Formula & Symmetry & System & Method & Remark & Result \\
\hline
monoclinic W$_{2}$S$_{3}$Te & C2/m, No. 12 & freestanding sheet, 2 layers & rev-vdW-DF2 & - & electron affinity 3.58 eV \\
rhombohedral InGa$_{2}$BAs$_{4}$ & R3m, No. 160 & (11-20) slab, 3.9 Å film & HSE03 & - & calculated band gap 2.11 eV \\
hexagonal Hf$_{3}$Ir$_{2}$Au$_{3}$ & P-62m, No. 189 & neutral Hf-on-Ir antisite (HfIr), 24-atom cell, from the pure elements & HSE06 & doubtful: it includes the strain energy of another functional's geometry & formation energy 4.09 eV \\
orthorhombic Ba$_{2}$HgS$_{3}$ & Pnma, No. 62 & Sb at the S position (SbS) (site 1 of 3), 1 in 24 & PBEsol & - & calculated gap between filled and empty levels 0.283 eV \\